Formula & Symmetry & Case & Method & Lowest ω_opt(Γ) (< 0 if imaginary) [1/cm] \\
\hline
Ni1 O2 & #186 & -1.5% biaxial strain parallel to (0001) & r²SCAN+D3(BJ) & 33.99 \\